With r2SCAN meta-GGA, we obtain for ZnGa2S4 [P-42m, no. 111] a high-frequency dielectric constant of 5.55, an ionic permittivity of 3.31, an index of refraction (n) of 2.36, an optical anisotropy Δn of 0.022, a R (below Eg) of 0.163 and an electronic polarizability αe of 20.9 Å³ per formula unit.
With HSE06 hybrid DFT, we obtain for CsDyMo2O8 [P2/c, no. 13] a high-frequency dielectric constant of 3.32, an index of refraction (n) of 1.82, an optical anisotropy Δn of 0.054, a R (below Eg) of 0.085 and an electronic polarizability αe of 20.2 Å³ per formula unit.